First-principles data

## Fe₇Al₁₂ (101) surface (P-1)
DFT (r2SCAN) results
E_surf: 1.79 J/m2

## Mg₂CdZn₂Se₅ (118) surface (I-4m2)
r2SCAN+rVV10 results
E_surf: 0.63 J/m2

## alpha-Mg₃Bi₂ (0001) surface (P-3m1)
DFT (r2SCAN) results
E_surf: 0.33 J/m2

## CaZn₃O₄ (010) surface (Cm)
DFT (r2SCAN) results
E_surf: 0.77 J/m2

## Fe₈Ni (110) surface (C2/m)
DFT (r2SCAN) results
E_surf: 2.66 J/m2

## Mn₆AlGe (001) surface (P4/mmm)
DFT (r2SCAN) results
E_surf: 1.55 J/m2

## NaSnP (P63mc), (0001) surface
r2SCAN+rVV10 results
E_surf: 0.54 J/m2

## Ag₃PS₄ (101) surface (Pmn2₁)
DFT (r2SCAN) results
E_surf: 0.29 J/m2